BaFe1.5Ir0.5P2 in I4/mmm, random alloy by DFT-r2SCAN → mean nearest neighbour distances (Fe–P) 2.29 Å, mean nearest neighbour distances (Ir–P) 2.33 Å
C32H22F10N2O6 in P-1, vacant F site, 2i site at (0.4, 0.01, 0.69) by DFT-HSE06 → transition level above valence band (+1/0) 0.88 eV, transition level below conduction band (+1/0) 2.66 eV, transition level above valence band (0/-1) 2.18 eV, transition level below conduction band (0/-1) 1.36 eV
In0.5Dy1.5O3 in Ia-3, random substitutional alloy by DFT-r2SCAN → mixing energy 25.7 meV/atom, interaction parameter 0.342 eV per shared site, density 8.02 g/cm³, volume above Vegard's law 0.2 %
Nb6SrK2Cl18 (10-11) surface in R-3, Cl termination above Sr, from the bulk band edges by DFT-r2SCAN → electron affinity 4.04 eV
trigonal YOF, vacant O site by DFT-HSE06 (remark: further charges may be stable) → transition level above valence band (+2/+1) 4.58 eV, transition level below conduction band (+2/+1) 2.06 eV, transition level above valence band (+1/0) 4.82 eV, transition level below conduction band (+1/0) 1.82 eV, transition level above valence band (0/-1) 6.06 eV, transition level below conduction band (0/-1) 0.59 eV
scheelite NbLaO4, La-site Zr, growth conditions giving the lowest defect formation energy by r2SCAN with HSE06 band edges (remark: further charges may be stable) → formation energy with Fermi level at valence band top (charge +1) -3.10 eV, formation energy with Fermi level at valence band top (charge 0) 1.54 eV
LaIrGe2 in Cmcm, (110) surface, ending in La over Ge by DFT-r2SCAN → outer atoms move out from slab middle (La) -0.32 Å
wurtzite GaN in P63mc, In on Ga's site next to S on N's site by DFT-r2SCAN → binding energy (positive if they attract) (In_Ga(0) + S_N(+1) → In_Ga–S_N(+1)) -0.21 eV
AlN in F-43m, Al hopping between interstitial positions, ion charge: 3, path: the easiest by r2SCAN on a learned potential's paths → migration barrier 2.64 eV
AsS2 (10-1) surface in P21, S termination above S and As2S2 by r2SCAN+rVV10 → surface energy 0.21 J/m²
Y2Pd5Si2 in P4/mmm, (001) surface, ending in 2 Pd over Si and, on the other side, ending in YPd over 2 Pd by DFT-r2SCAN → mean surface energy 1.54 J/m², mean tensile surface stress averaged over directions 0.7 N/m
InBiO3 (11-1) surface in C2/c, O termination above BiO2, from the bulk band edges by DFT-HSE06 → electron affinity 3.36 eV
CdNa6Cl8 in Fm-3m, vacant Na site by r2SCAN with HSE06 band edges (remark: further charges may be stable) → zero phonon line (electron capture at charge 0) 3.91 eV, relaxation energy (electron capture at charge 0) 2.04 eV, mean phonon energy (electron capture at charge 0) 25 meV, lower bound on the Huang Rhys factor (electron capture at charge 0) 82.1, classical barrier to nonradiative capture (electron capture at charge 0) 0.43 eV, emission peak if radiative (electron capture at charge 0) 1.87 eV
Tl3AsO4 (13-40) surface in P63, half a layer of Tl2O2 termination above 2 Tl, AsO3, half a layer of Tl2O2 and 2 Tl by DFT-r2SCAN → surface energy 0.17 J/m²
PbBiO5As (001) surface in C2/m, O termination above As, from the bulk band edges by DFT-HSE06 → electron affinity 4.83 eV
BiAgSCl2 in Cmcm, S-site F, growth conditions giving the lowest defect formation energy by r2SCAN with HSE06 band edges → formation energy with Fermi level at valence band top (charge +1) -0.25 eV, formation energy with Fermi level at valence band top (charge 0) 1.30 eV, formation energy with Fermi level at valence band top (charge -1) 2.95 eV
BiY2O2 (101) surface in I4/mmm, half a layer of Bi termination above O by DFT-r2SCAN → surface energy 0.85 J/m²
V3CrSe6 (30-2) surface in P-1, V3CrSe6 termination above V3CrSe6 by DFT-r2SCAN → work function 5.26 eV
Cu2Y2O5 in Pnma, neutral vacant Y site, yttrium-rich environment by DFT-r2SCAN → formation energy 12.10 eV
In2AgAsTe2 in I-4m2 by r2SCAN+rVV10 → states at Fermi level with spin-orbit coupling 0.006 per eV per atom
hexagonal Fe3Ge by DFT-r2SCAN → magnetisation 1.81 T, spin polarisation at Fermi level -25 % [observed: saturation moment per atom = 1.65 μB (Ni3Sn type (D019), extrapolated to 0 K)]
CoMoB in Pnma, neutral vacant Co site, cobalt-rich environment by DFT-r2SCAN → unrelaxed formation energy 2.31 eV, change of net moment 0.0 μB
B1 LiH, Li-site Cr by r2SCAN with HSE06 band edges → transition level above valence band (+1/0) 3.10 eV, transition level below conduction band (+1/0) 0.88 eV
monoclinic ScOF (100) surface, F termination above Sc by DFT-r2SCAN → surface energy 0.87 J/m²